crystal, system, functional, zero-point vibrational energy (ZPVE) contribution to the reaction energy from isolated reactants to product [eV]
fluorine-passivated Si(100)-2×1 surface with one fluorine atom on each dimer atom, "etch step (*Si)2(*SiF)SiF + F2(g) → (*Si)(*SiF)SiF2 + *SiF (F2 breaking the Si-Si back bond; biaxially strained by +2%), 1.23 nm² cell", r2SCAN+rVV10, 0.08